| compound | symmetry | method | remark | mixing enthalpy with respect to I4/m TaNb₄ and I4/m TaV₄ [meV atom⁻¹] |
|---|---|---|---|---|
| TaNb₃V | Cm, monoclinic | vdW-DF-cx | doubtful: it includes the strain energy of another functional's geometry | 32.81 |